DFT results

Ag at the Σ11 (113)[1-10] symmetric tilt grain boundary in bcc Mo, one solute atom per 0.99 nm² by PBEsol (remark: the same calculation in r2SCAN missed its lab check) → lowest segregation energy, referenced to a substitutional site in bulk Mo (negative values favour segregation) -1.32 eV